harmonic transition-state theory on r2SCAN+rVV10//rev-vdW-DF2 gives N2H4* → 2 NH2* on Ir(100) (remark: the same calculation in rev-vdW-DF2 missed its lab check on barriers) a log10 of the forward rate constant in s⁻¹ (200 °C) of 10.2, a log10 of the forward rate constant in s⁻¹ (300 °C) of 10.8, a log10 of the forward rate constant in s⁻¹ (400 °C) of 11.2, a log10 of the backward rate constant in s⁻¹ (300 °C, per site at unit coverages) of -9.3 and a log10 of the reaction probability per collision from the gas (300 °C) of 0.0.
harmonic transition-state theory on optB88-vdW//rev-vdW-DF2 gives the bond-breaking step HCHO* → CH2* + O* on fluorine-precovered rhodium (111), 11.9 F nm⁻² (surface cell area 1.01 nm²) (remark: the same calculation in rev-vdW-DF2 missed its lab check on clean surfaces' barriers; the barrier may be too high, as the path starts above the reactants' lowest state; the layer rearranges into a higher form than its reference, and a lower one may exist) a log10 of the forward rate constant in s⁻¹ (200 °C) of -21.2, a log10 of the forward rate constant in s⁻¹ (300 °C) of -15.4, a log10 of the forward rate constant in s⁻¹ (400 °C) of -11.3, a log10 of the backward rate constant in s⁻¹ (300 °C, per site at unit coverages) of -4.4 and a log10 of the reaction probability per collision from the gas (300 °C, if the layer doesn't block it) of -21.5.